Q: What does SevenNet-l3i5 (machine-learned potential) give for Ba2CaPbO (space group P4/mmm) (remark: doubtful: the cell and its end members may not have kept one structure)?
A: The mixing enthalpy with respect to Pm-3m Ba3PbO and Pm-3m Ca3PbO is 58.43 meV per atom.